r2SCAN run on 3C-gallium(III) phosphide, Pt substitutional on Ga (PtGa), net spin 0 μB at charge -1 and 1 μB at charge -2 (remark: the spin is unsure) finished: mass-weighted displacement ΔQ between the charge states (-1/-2) = 4.04 amu^½ Å, largest displacement of an atom between the charge states (-1/-2) = 0.19 Å
r2SCAN run on amorphous InGaO_x (In/Ga = 2/1), O atom (bonded to 3 In and 1 Ga; 2.79 Å from the defect) at an O vacancy with one H 4.1 Å away (charge -1; as H on metal; the missing O was bonded to 1 In and 2 Ga; the metals nearest to the vacant site are In at 1.6 Å, In at 1.6 Å, In at 2.9 Å, In at 3.2 Å and Ga at 3.5 Å) (remark: not checked against measurements; a learned potential made the glass; metals trap two of the electrons, and in HSE06 such forms are almost never as stable as charge +1; without the cell's charged background, about 0.2 eV higher per unit of positive charge; with the core hole its sign may differ) finished: initial-state O 1s binding-energy shift (relative to its element's mean in the defect-free film) = 0.02 eV, initial-state O 1s binding-energy shift (relative to the same atom without the defect) = -0.57 eV